Simulation summary

* oxygen vacancy occupied by one hydrogen atom in low-density amorphous InGaZnO4 (ρ = 5.53 g/cm³), Fermi level at the conduction band minimum, against ½O2 and ½H2: HSE06 hybrid DFT (remark: a learned potential made the glass; not checked against measurements; some of its traps are shallow in r2SCAN, and may ionise in a larger cell) site-to-site standard deviation of the formation energy in charge state -1 0.48 eV